Simulation summary

Within HISS, the point defect Se_N in beta-trisilicon tetranitride in P63/m (nitrogen site having 3 silicon neighbours, mean distance 1.73 Å, excess of spin-up over spin-down worth 1 μB at charge +2 and 0 μB at charge +1, charge +1 relaxed to a metastable form) is found to have a mass-weighted displacement ΔQ between the charge states (+2/+1) of 1.24 amu^½ Å and a largest displacement of an atom between the charge states (+2/+1) of 0.16 Å.
N at the Σ11 STGB (boundary plane (113), tilt axis [1-10]) in fcc Cu (interstitial solute, 3.14×10¹⁴ atoms/cm²) was studied in r²SCAN, where its shortest N-Cu distance equals 1.97 Å, its Bader charge of the N solute equals -1.24 e and its expansion normal to the boundary, relative to the clean one equals 0.09 Å.
the dissociation of adsorbed Al(CH3CH(CH2)CH3)2(Cp) into adsorbed Al(CH3CH(CH2)CH3)2 and adsorbed Cp on Al/Sc-terminated Al3Sc(111) was studied in rev-vdW-DF2, where its Al-C distance in the transition state (breaking bond) equals 2.60 Å, its magnitude of the transition state's imaginary frequency (rigid slab) equals 41 cm-1, its net Bader charge on the adsorbate in the transition state equals -0.78 e and its zero-point correction to the forward barrier equals -0.01 eV.
GaMe3 adsorbed on bare Si(100), with buckled dimers (p(2×2)) (coverage 0.85 per nm², intact) was studied in RPA+rSE@PBEsol//r2SCAN+rVV10 (remark: not checked against measurements; at best metastable, as a reacted form is lower in r2SCAN+rVV10), where its adsorption energy (negative if bound) equals -0.55 eV.
Within r²SCAN, polar orthorhombic (Pca21) ZrO2 with Al on 6.25% of the cation sites, Gd on 6.25% of the cation sites and compensating vacancies on 3.12% of the O sites (stress-free, one quasi-random Zr28Al2Gd2O62 cell, single domain, axis 1 the long one and 3 along the polarization as counted from fluorite) (remark: not checked against measurements; a more distorted form of the stress-free polar phase is lower) is found to have a piezoelectric constant e33 of -1.90 C/m², a piezoelectric constant e31 of -1.90 C/m², a piezoelectric constant e32 of -1.69 C/m², a piezoelectric constant e15 of -0.26 C/m² and a piezoelectric constant e24 of 0.84 C/m².
Within PBE0-D3(BJ)//ωB97X-D3(BJ), gaseous CuF (name: copper monofluoride) (remark: not checked against measurements; the double hybrid and the other functionals disagree) is found to have an adiabatic ionization energy of 10.27 eV.
The point defect Cr_Zn in ZnO (zinc(II) oxide) (charge +2, spin 1, about C3v symmetry, nucleus: O with 1 Cr at 1.79 Å and 3 Zn at 2.11 Å, 1.79 Å from the atom with the most spin) was studied in HSE06, where its isotropic ¹⁷O hyperfine coupling a equals 1.06 MHz, its axial ¹⁷O hyperfine coupling b (A∥ = a + 2b) equals 4.49 MHz, its quadrupole coupling eQVzz/h of ¹⁷O equals -2.40 MHz, its field-gradient asymmetry η equals 0.00, its net spin on the atom (in its Voronoi cell) equals 0.024 electrons and its net p spin on the atom (in its PAW sphere) equals 0.007 electrons.
Within DD-PBE0, one excess H2O in molecular or dissociated (2 OH) form in a-InGaZnO (In/Ga/Zn = 10/1/1) (at a site beside a void where it rests at charge 0 as two hydroxyls, with O bonded to In at 2.18 Å, In at 2.29 Å, In at 2.45 Å, and O bonded to Zn at 2.07 Å, In at 2.29 Å, In at 2.44 Å) (remark: a learned potential made the glass; not checked against measurements, and a related check on crystals missed; one site in one model; includes a lasting rearrangement of the glass) is found to have an energy as two hydroxyls less that as the whole molecule of -0.76 eV.
the gas-phase reaction C6H5NH2 + Si(OH)3(Si(OH)3) → SiH(OH)3 + Si(OH)3(NHC6H5) (second reactant: a molecular model of an oxygen vacancy, which is an Si-Si bond; surface modeled: silica) was studied in ωB97X-D3(BJ), where its activation entropy at 298 K and 1 bar (from separated reactants, singlet path) equals -208.4 J/(mol K) and its zero-point contribution to the activation enthalpy (from separated reactants, singlet path) equals 11.1 kJ/mol.
Within transition-state theory on r2SCAN+rVV10, the reaction O-H* + RuO4 → O* and (RuO4·H)* on amorphous MoO3 with 4.1 OH/nm² (model of the native oxide on Mo) (1.46 nm² periodic slab, gas held at 10 Pa) (remark: this method missed its lab check on sticking probabilities; a lower path may exist; one patch of a glass that a learned potential made; with estimated vibrations) is found to have a log10 of the prefactor of the reaction from the adsorbed state in s⁻¹ (250 °C) of 13.2 and a log10 of the rate constant of the reaction from the adsorbed state in s⁻¹ (250 °C) of 2.0.
Within scalar-relativistic r2SCAN, an isolated pair of neutral As and Sb atoms (lowest electronic state found, relative to the separate atoms) (remark: not checked against measurements) is found to have an interaction energy (0.7 Å apart) of 820.5 eV, an interaction energy (0.8 Å apart) of 501.2 eV, an interaction energy (0.9 Å apart) of 305.7 eV, an interaction energy (1 Å apart) of 189.4 eV, an interaction energy (1.1 Å apart) of 120.1 eV and an interaction energy (1.2 Å apart) of 77.59 eV.
Within RPBE+D4, interstitial F at the coincidence interface of Si-terminated CoSi2(111) with two sheets of graphene (one solute atom per 1.10 nm², matched at 3:7 surface cells, rotated by 10.9°, graphene strained by 0.1% and 0.1%) (remark: not checked against measurements; an idealized interface, with no sites tried inside the graphene) is found to have a segregation energy from an interstitial site in bulk CoSi2 (negative if bound) (most stable site) of -4.29 eV.
Within transition-state theory on r2SCAN+rVV10, the reaction Ru(tmm)(CO)3 → Ru(tmm)(CO)2* + CO (Ru(tmm)(CO)3 = tricarbonyl(trimethylenemethane)ruthenium) at a full inhibitor layer of HCOOH (bound by HCOOH + OH* → CHO2* + H2O; 4.1 per nm²) on OH-terminated amorphous SiO2 (4.1 OH nm⁻²) (1.45 nm² periodic slab, gas held at 10 Pa) (remark: not checked against measurements; one patch of a glass that a learned potential made; the separated products may be too high; the slab has a lower form; with estimated vibrations) is found to have a Arrhenius activation energy of desorption of the gaseous product (250 °C) of 0.24 eV, a log10 of the prefactor of desorption of the gaseous product in s⁻¹ (250 °C) of 15.1 and a log10 of the rate constant of desorption of the gaseous product in s⁻¹ (250 °C) of 12.8.
the gas-phase reaction tmeda → CH3N(CH3)CH2CH2 + N(CH3)2 (tmeda: tetramethylethylenediamine) was studied in a collision-limit estimate on PBE0-D3(BJ) with Lindemann falloff (remark: not checked against measurements), where its log10 of an upper bound on the rate constant in s⁻¹ (300 °C, in 100 Pa of N2) equals -6.4.
A nearest-neighbor N_O–C_O pair in baddeleyite (zirconium oxide) (global-minimum configuration found for each charge state) was studied in DD-r2SCAN (remark: not checked against measurements), where its relaxation volume (charge +1, Fermi level at the valence band top) equals 2.1 Å³, its relaxation volume (charge +1, Fermi level at the conduction band bottom) equals 2.4 Å³, its slope of the formation energy with tensile biaxial strain in the (001) plane (charge +1, Fermi level at the valence band top) equals 50 meV/% and its slope of the formation energy with tensile strain under uniaxial stress along [100] (charge +1, Fermi level at the valence band top) equals -13 meV/%.
Within RPBE//rev-vdW-DF2, the (221) surface of PtAl2 in Fm-3m (outer planes as cut: Al2/Pt/Al2/Pt at depths of 0.0/0.5/1.0/1.5 Å) (remark: not checked against measurements; the surface reconstructs far from this termination) is found to have a surface energy (at mid-range chemical potentials) of 1.1 J/m².
adsorbed CH3 on the (10-15) surface of ruthenium (supercell area of 1.35 nm²) was studied in RPBE//rev-vdW-DF2 (remark: at best metastable in rev-vdW-DF2), where its mean adsorption energy per adsorbate (negative if bound) (11.8 per nm²) equals -1.08 eV.
Within HSE06, the point defect Na_Ba in tetragonal perovskite barium titanium oxide (remark: the perfect host is probably unstable at 0 K) is found to have a distance from the Na atom to its nearest neighbour, O (charge +1) of 2.29 Å, a displacement of the Na atom from the lattice site (charge +1) of 0.26 Å, a distance from the Na atom to its nearest neighbour, O (charge -1) of 2.51 Å and a displacement of the Na atom from the lattice site (charge -1) of 0.34 Å.
A C atom (bonded to H and 2 C, and to 2 W of the surface; one of 2 alike) of intact adsorbed aniline on bare W(110) (coverage 0.88 per nm²) was studied in r2SCAN+rVV10, where its bond length C-H equals 1.09 Å, its shortest bond length C-C equals 1.44 Å, its longest bond length C-C equals 1.46 Å, its shortest bond length C-W (to the surface) equals 2.55 Å, its longest bond length C-W (to the surface) equals 2.57 Å and its height above the adsorbate-free surface's top heavy atom equals 2.2 Å.
The reaction Ru(C5H5)* + H2 → RuH* + CpH on TiN(111), with a full layer of O in the places of the next N, and H on one O in three, carrying the product of O-H* + RuCp2 → O-Ru(C5H5)* + CpH (0.93 nm² periodic slab, gas held at 10 Pa) was studied in transition-state theory on r2SCAN+rVV10 (remark: not checked against measurements; a higher saddle may lie on the way; an unconfirmed saddle; its electronic state is in doubt; the saddle covers only an earlier part of the step; with estimated vibrations), where its Arrhenius activation energy of the reaction from the adsorbed state (250 °C) equals 1.99 eV, its log10 of the prefactor of the reaction from the adsorbed state in s⁻¹ (250 °C) equals 11.7, its log10 of the rate constant of the reaction from the adsorbed state in s⁻¹ (250 °C) equals -7.5 and its log10 of the reaction probability per collision (250 °C) equals -27.0.
The reaction Mo(CO)6 → Mo(CO)5* + CO at a full inhibitor layer of aniline (bound by aniline + OH* → C6H6N* + H2O; 4.5 per nm²) on OH-terminated amorphous Al2O3 (7.2 OH nm⁻²) (1.11 nm² periodic slab, gas held at 10 Pa) was studied in transition-state theory on HSE06-D3(BJ)//r2SCAN+rVV10 (remark: not checked against measurements; from a constrained structure, not a true saddle; one patch of a glass that a learned potential made; the final products' energy is unknown; the slab has a lower form; with estimated vibrations), where its log10 of the net rate per site in s⁻¹, ignoring competing reactions (150 °C) equals -91.2, its log10 of the net rate per site in s⁻¹, ignoring competing reactions (250 °C) equals -73.8 and its log10 of the net rate per site in s⁻¹, ignoring competing reactions (350 °C) equals -62.0.
Within ωB97M-V/SMD//B3LYP-D4, the aqueous cleavage of the In-O bond of In(OH)2(H2O)-OSn(OH)3 (a cluster model of an oxide of In, Ga, Zn or Sn, such as IGZO or ITO) by H3PO4 (extra explicit waters: 3, etchant: 1 M, path: new group binds to the metal first) (remark: this method missed its lab check; the metal has fewer neighbors than in many solids, so may react far more easily than its film; the metal may hold too few waters; ωB97M-V's barriers on metals are below measured ones; forms with a further bridge, which can be much lower, were left out) is found to have a Gibbs energy barrier at 25 °C (largest rise from the reactants or any minimum reached first) of 42.9 kJ/mol and a log10 of the Eyring rate per bond in s⁻¹ (25 °C, 1 mol/L of etchant) of 5.3.
the sublimation 1/2 In2(OtBu)6(s) → InC12H27O3(g) (molecular crystal, space group P-1, 1 formula unit per primitive cell, an ordered model of a disordered crystal) was studied in r2SCAN+rVV10//rev-vdW-DF2 (remark: the same calculation in rev-vdW-DF2 missed its lab check on differences between like compounds), where its static sublimation energy (no vibrations) equals 192.7 kJ/mol and its sublimation enthalpy at 298 K equals 187.9 kJ/mol.
2H-WSe2:Ta (P63/mmc, [Ta] = 3.2×10²⁰ cm⁻³, 2% of W sites) (ordered uncharged dopants in a bulk layered crystal, r2SCAN+rVV10-optimized lattice of the undoped material, spin-orbit effects ignored) was studied in r2SCAN on r2SCAN+rVV10 geometries (remark: the same calculation in HSE06 missed its lab check), where its optical effective mass along c (undoped host with as many holes in rigid bands) equals 0.962 m_e and its optical effective mass perpendicular to c (undoped host with as many holes in rigid bands) equals 0.810 m_e.